First-principles data

Within the study of a defect (r2SCAN, against HSE06's band edges), interstitial Y in CaY2O4 [Fd-3m] is found to have a formation energy of the defect with the Fermi level at mid-gap, under growth conditions that favour it of -2.48 eV and a formation energy of the interstitial with the Fermi level at midgap, referenced to the pure element of -2.50 eV.

Within r²SCAN, Hf₃NiSi₃ [C2/m, #12] is found to have a modulus of rigidity (G) of 100 GPa and an elastic modulus of 252 GPa.